DFT results

MACE-MPA-0 (machine-learned potential) run on barium tantalum oxide (Ba4Ta2O9) (P63/m, no. 176), neutral V_Ba (site 1 of 3), 30-atom cell, from the pure elements finished: formation enthalpy = 7.39 eV